Computed values

amorphous Ga-Zn mixed oxide with a molar Ga-to-Zn ratio of 5:1, mean spectrum of 64 random O atoms, defect-free, 1 eV broadening, energy scale calibrated to ZnO's measured peak
functional: r²SCAN with a full core hole
remark: such values missed their lab check; a learned potential made the glass
photon energy at which the O K-edge absorption cross section first reaches 0.25 Mb: 532.69 eV
centre of gravity of the oxygen K-edge X-ray absorption spectrum over 528–548 eV: 538.85 eV
X-ray energy at which the O K-edge absorption has its only peak: 534.7 eV